At the DFT (LDA) level, Ni3AgN [Pm-3m] (-1.5% biaxial strain in the (001) plane) shows an average volume per atom of 10 A^3/atom.
At the hybrid DFT (HSE06) level, Al₄Sb₃As [R-3m, rhombohedral] shows a bulk elastic modulus of 73 GPa.
According to PET-OMat-S+D3(BJ) (machine-learned potential), SrZnAsI [R-3m, rhombohedral] (remark: without LO-TO splitting) has a highest phonon wavenumber at q = 0 (without LO–TO splitting) of 204 cm⁻¹.
At the r²SCAN+D3(BJ)-ATM level, Zn₄SSeTe₂ [I-42m, tetragonal] shows a conduction-band effective mass of 0.15 m_e.